Simulation summary

| Crystal | System | Theory | Remark | O 1s XPS binding energy shift (initial-state approximation) referenced to the mean of all O sites in the defect-free film [eV] | Initial-state ΔBE(O 1s) vs. the same atom without the defect [eV] |
|---|---|---|---|---|---|
| a-InGaZnO<sub>4</sub> | O atom (bonded to 1 In, 1 Ga and 1 Zn; 2.85 Å from the defect) at interstitial H (charge -1; as H on metal; nearest metals Ga at 1.8 Å, In at 2.0 Å, Zn at 2.3 Å, Ga at 2.9 Å and In at 3.2 Å) | DFT-r2SCAN | not checked against measurements; a learned potential made the glass; usually not the lowest form at this charge; includes a lasting rearrangement of the glass; without the cell's charged background, about 0.2 eV higher per unit of positive charge; with the core hole its sign may differ | -0.23 | -0.23 |